{"compound": "AuInTi", "space_group": "F4̄3m", "method": "DFT-r2SCAN", "remark": "signs depend on the cell's orientation", "second-order nonlinear coefficient d14 [pm/V]": 10.9}
{"compound": "ordered GaAs₀.₇₅P₀.₂₅", "space_group": "P4̄3m", "method": "DFT-r2SCAN", "remark": "signs depend on the cell's orientation", "second-order nonlinear coefficient d14 [pm/V]": -83.5}
{"compound": "Al₂BaS₆Si", "space_group": "P1", "method": "DFT-r2SCAN", "remark": "signs depend on the cell's orientation", "second-order nonlinear coefficient d31 [pm/V]": -2.89, "second-order nonlinear coefficient d13 [pm/V]": -1.72, "second-order nonlinear coefficient d14 [pm/V]": -1.67, "second-order nonlinear coefficient d32 [pm/V]": 1.38}
{"compound": "Y3MgAlS7", "space_group": "P63", "method": "DFT-r2SCAN", "remark": "signs depend on the cell's orientation", "second-order nonlinear coefficient d33 [pm/V]": -10.2, "second-order nonlinear coefficient d31 [pm/V]": 0.42}
{"compound": "La3AgGeS7", "space_group": "P63", "method": "DFT-r2SCAN", "remark": "signs depend on the cell's orientation", "second-order nonlinear coefficient d31 [pm/V]": 5.54, "second-order nonlinear coefficient d33 [pm/V]": -3.10}
{"compound": "Na₄O₃Sn", "space_group": "Cc", "method": "DFT-r2SCAN", "remark": "signs depend on the cell's orientation", "second-order nonlinear coefficient d31 [pm/V]": -8.03, "second-order nonlinear coefficient d13 [pm/V]": 4.03, "second-order nonlinear coefficient d11 [pm/V]": 3.55, "second-order nonlinear coefficient d32 [pm/V]": 1.56, "second-order nonlinear coefficient d33 [pm/V]": 1.13, "second-order nonlinear coefficient d12 [pm/V]": -0.89}
{"compound": "Ge(BF4)2", "space_group": "C2", "method": "DFT-r2SCAN", "remark": "signs depend on the cell's orientation", "second-order nonlinear coefficient d14 [pm/V]": 0.52, "second-order nonlinear coefficient d22 [pm/V]": 0.36, "second-order nonlinear coefficient d23 [pm/V]": -0.30, "second-order nonlinear coefficient d16 [pm/V]": 0.11}
{"compound": "P₂Se₆Ti", "space_group": "R3", "method": "DFT-r2SCAN", "remark": "signs depend on the cell's orientation", "second-order nonlinear coefficient d33 [pm/V]": 14.3, "second-order nonlinear coefficient d22 [pm/V]": 11.8, "second-order nonlinear coefficient d31 [pm/V]": -1.23, "second-order nonlinear coefficient d11 [pm/V]": 1.15}